DFT results

We ran ωB97M-V/SMD//B3LYP-D4 with no outer waters on aqueous [Sb(OH)5(H2O)] (octahedral, singlet) and found that its lowest Sb–OH WBI is 0.60, its largest Sb–hydroxide Wiberg bond order is 0.62 and its Wiberg bond index for Sb–O(aqua) is 0.26.

When antipolar orthorhombic (Pbca) HfO2 with La on 6.25% of the cation sites and compensating vacancies on 1.56% of the O sites, with the dopants filling adjacent cation planes in turn, normal to the polar phase's c axis (stress-free, Hf30La2O63 cell) is calculated with DFT (PBEsol) (remark: not checked against measurements), the energy referenced to the polar Pca21 structure is -14.2 meV per formula unit.

We ran r2SCAN+rVV10 on a free-standing (111) film of 5 cation layers cut from polar orthorhombic (Pca21) ZrO2 (polar axis c, at -3% biaxial strain, with 1 × (OH⁻ added on the positive face and H⁺ added on the negative face) per 43 Å² cell) (remark: not checked against measurements) and found that its avg. O bond length (O CN = 2, negative polar face) is 1.99 Å, its ⟨q_Bader⟩ of O bound to 2 cations at the P− face is -1.27 e, its avg. O bond length (O CN = 3, negative polar face) is 2.13 Å, its ⟨q_Bader⟩ of O bound to 3 cations at the P− face is -1.33 e, its avg. O bond length (O CN = 4, negative polar face) is 2.17 Å and its ⟨q_Bader⟩ of O bound to 4 cations at the P− face is -1.34 e.

When a vacancy of S beside a vacancy of S in the same plane in free-standing monolayer SnS (puckered) is calculated with r2SCAN+rVV10 (remark: the same atoms are lower as another defect; one charge is never the lowest in HSE06 (negative U); such values missed their lab check), the trap level Et − Ev (+/0) is 0.51 eV, the donor ionization energy (+/0) is 1.35 eV and the (+1/0) charge transition level relative to the vacuum level is -4.44 eV.

We ran scalar-relativistic ωB97M-V on a pair of neutral Ca and Kr atoms in vacuum (zero of energy at infinitely separated atoms, lowest electronic state obtained) (remark: not checked against measurements) and found that its E_int at R = 0.6 Å is 749.5 eV, its E_int at R = 0.7 Å is 470.6 eV, its E_int at R = 0.8 Å is 310.4 eV, its E_int at R = 0.9 Å is 208.0 eV, its E_int at R = 1 Å is 140.4 eV and its E_int at R = 1.1 Å is 96.91 eV.

We ran ωB97M(2)//PBE0-D3(BJ) on the gas-phase reaction Bi(OtBu)3 + H2O → Bi(OH)(OtBu)2 + tBuOH (remark: not checked against measurements; the barrier from the reactants' complex may be much higher) and found that its ΔH^‡ at 298 K for one step, referenced to isolated reactants is 23.7 kJ mol⁻¹.

When the aqueous reaction with reactants H2O and SiH(OH)(GeH3)(SiH3) and products Si(OH)2(GeH3)(SiH3) and H2 (un-ionized molecules at 1 M in pure water, without explicit solvation) is calculated with ωB97M-V/C-PCM//B3LYP-D4 (remark: checked against only a few measurements), the Gibbs free energy change for the reaction at 25 °C is -83.0 kJ mol⁻¹.

When a C atom (bonded to 3 C and Hf; one of 2 alike) of gaseous methoxo(methyl)bis(methylcyclopentadienyl)hafnium (Hf(MeCp)2Me(OMe)) (free gas-phase molecule) is calculated with HSE06 ΔSCF on r2SCAN+rVV10 geometries (remark: its lab check passed, but lacked some of these elements), the carbon 1s ionisation energy referred to the vacuum level and calibrated against one measured line is 290.07 eV and the XPS chemical shift of C 1s vs. C bonded to 4 H in CH4(g) is -0.77 eV.

When one Li atom on a free-standing 1H-MoTe2 monolayer with a top-bottom Te vacancy pair at the closest possible separation is calculated with rev-vdW-DF2 on r2SCAN+rVV10 geometries (remark: not checked against measurements), the permeation barrier across the sheet, referenced to the landing site is 1.63 eV.

When the reaction CH2NC* → CH2* + CN* on Mo/N-terminated β-Mo2N(001) is calculated with harmonic transition-state theory on optB88-vdW//rev-vdW-DF2 (remark: the same calculation in rev-vdW-DF2 missed its lab check on barriers; the program warned about an electronic state), the decadic logarithm of the forward rate coefficient in s⁻¹ at 200 °C is 2.4, the decadic logarithm of the forward rate coefficient in s⁻¹ at 300 °C is 4.4 and the decadic logarithm of the forward rate coefficient in s⁻¹ at 400 °C is 5.8.

We ran LDA on r2SCAN+rVV10 geometries on substitutional Gd_Hf defect at the (100) 180° domain wall of Pca2_1 Hf0.5Zr0.5O2 (with the tetragonal pattern reversed and the polar layers in register, cations ordered in planes that alternate along c, charge -1, defect at (0, 0, 0) of the non-polar parent's cell, one defect per 51 Å² of wall) (remark: not checked against measurements; uncorrected for its images' field, which can attract the wall) and found that its binding energy between defect and domain wall, Eb > 0 for attraction is 0.168 eV and its absolute energy difference between the two domains is 0.002 eV.

We ran r2SCAN+rVV10 on the etch step HCl(g) → Cl (on 2 Cu) + H (on 3 Cu) (HCl breaking its H-Cl bond) on clean Cu(110) slab (1.08 nm² surface cell) (remark: not checked against measurements; no saddle was found) and found that its reaction barrier with respect to the path's starting point is 0.00 eV.

When the La-Ni compound La2Ni3 (Cmce, #64) (relaxed using the r2SCAN functional, a the shortest axis and b the longest) is calculated with LAK, the ⟨vF⟩ is 2.85 ×10⁵ m/s.

We ran HISS on an O vacancy binding two H atoms in amorphous In-Ga-Zn-O (In:Ga:Zn = 3:1:1) (site-averaged) (remark: a learned potential made the glass; not checked against measurements) and found that its reaction energy of H2 gas with the vacancy to fill it, per H atom, charge 0 empty and 0 filled, Fermi level at the conduction band edge (CBM), negative if favorable is 0.11 eV and its reaction energy of H2 gas with the vacancy to fill it, per H atom, charge +2 empty and 0 filled, Fermi level at the conduction band edge (CBM), negative if favorable is -0.04 eV.

When the reaction Ta(NMe2)5 → Ta(NMe2)4* + NMe2* (Ta(NMe2)5 = pentakis(dimethylamido)tantalum) at a full inhibitor layer of butanethiol (bound by BuSH → C4H9* + S* + ½ H2; 2.7 per nm²), less one molecule per cell, on bare W(110) (1.48 nm² cell, gas at 10 Pa) is calculated with transition-state theory on r2SCAN+rVV10 (remark: not checked against measurements; a product has no bond to the surface, and might desorb; from a constrained structure, not a true saddle; the inhibitors move aside, over an unknown barrier; the product can fall back, so it assumes a further step that takes 1 s; with estimated vibrations), the log10(net TOF / s⁻¹) at 150 °C, without competing reactions is -10.1, the log10(net TOF / s⁻¹) at 250 °C, without competing reactions is -11.7 and the log10(net TOF / s⁻¹) at 350 °C, without competing reactions is -12.7.

When a Zn atom (neighbours O at 1.89, 2.08, 2.10 and 2.13 Å; nearest metal Zn at 3.02 Å; 4.87 Å from the defect) at an O vacancy (charge +1; the missing O was bonded to 2 In and 1 Zn; nearest metals In at 2.0 Å, In at 2.5 Å, Zn at 2.7 Å, Ga at 3.3 Å and In at 3.6 Å) in low-density amorphous InGaZnO4 (4.75 g/cm³) is calculated with HSE06 on r2SCAN geometries (remark: a learned potential made the glass; this form is never the stable one in HSE06), the local s spin magnetization inside the PAW sphere is 0.002 electrons, the p-orbital spin population in the atom's PAW sphere is 0.002 electrons and the l = 2 spin population in the atom's PAW augmentation sphere is 0.001 electrons.

We ran harmonic transition-state theory on RPBE//rev-vdW-DF2 on the elementary step HI* + * → H* + I* on Rh(111) with 6.0 I/nm² pre-adsorbed (surface cell area 1.01 nm²) (remark: any barrier to entering the layer is left out; the saddle is mainly another motion than the bond's breaking) and found that its log10 of the reactive sticking coefficient at 300 °C, neglecting site blocking by the layer is -7.4.

When the gas-phase dissociative ionization e⁻ + IrO2 → IrO + O⁺ + 2 e⁻ is calculated with PBE0-D3(BJ)//ωB97X-D3(BJ) (remark: not checked against measurements; includes a large, rough spin-orbit shift; a ground state's spin is unsure), the thermochemical reaction threshold ΔE(0 K) is 19.10 eV.

We ran rev-vdW-DF2 on the loss of one H atom from adsorbed CH3CH2CH2C to the Al/Sc-terminated Al3Sc(111) surface, leaving CH3CH2CHC* and H* (remark: this method missed its lab check) and found that its barrier height from the adsorbed reactant to the transition state is 0.54 eV.

We ran RPBE//rev-vdW-DF2 on NH2* → NH* + H* on the Al-terminated RuAl(100) surface and found that its barrier height from the adsorbed reactant to the transition state is 1.58 eV.

We ran ωB97M-V//ωB97X-D3(BJ) on the gas-phase dissociation IrMeF3 → IrMeF2 + F (remark: not checked against measurements; a ground state's spin is unsure) and found that its D_0 is 2.73 eV.

We ran r2SCAN meta-GGA on an O atom (bonded to 2 Ga and 1 Zn; 3.11 Å from the defect) at interstitial H (charge -1; as H on metal; nearest metals In at 1.8 Å, Zn at 2.0 Å, In at 2.8 Å, Ga at 2.9 Å and Zn at 3.2 Å) in amorphous phase of In-Ga-Zn-O with 1:3:2 cation stoichiometry (remark: such values missed their lab check; a learned potential made the glass; usually not the lowest form at this charge) and found that its ¹⁷O C_Q is 4.29 MHz and its quadrupolar asymmetry parameter ηQ is 0.75.

We ran a collision-limit estimate on CCSD(T)//PBE0-D3(BJ) on the gas-phase reaction Ga(NHtBu)3 → Ga(NHtBu)2 + NHtBu (remark: not checked against measurements) and found that its upper bound on log10(k∞/s⁻¹) at 200 °C is -17.9, its upper bound on log10(k∞/s⁻¹) at 300 °C is -11.1 and its upper bound on log10(k∞/s⁻¹) at 400 °C is -6.3.

When an O atom (bonded to 1 In, 2 Ga and 1 Zn; to 1 In and 2 Ga without the defect; 3.32 Å from the defect) at an O vacancy (charge 0; the missing O was bonded to 1 In, 1 Ga and 2 Zn; nearest metals In at 1.5 Å, Zn at 2.2 Å, Zn at 2.3 Å, Ga at 2.7 Å and Zn at 3.5 Å) in amorphous In-Ga-Zn oxide (In:Ga:Zn = 1:1:2) is calculated with LAK on r2SCAN geometries (remark: such values missed their lab check; a learned potential made the glass), the ¹⁷O C_Q is 2.96 MHz.